First-principles data

Crystal & Space group & Theory & Result \\
\hline
B19 TiAu martensite & - & r²SCAN & formation energy from the elements -0.48 eV/atom \\
NaGaGeSe4 & I-4 & HSEsol & volume 26.5 Å^3/atom \\
ErS2 & P21/c & r²SCAN & formation energy from the elements -1.97 eV/atom \\
Cu2BeSiTe4 & I-4 & r²SCAN & volume 25.0 Å^3/atom \\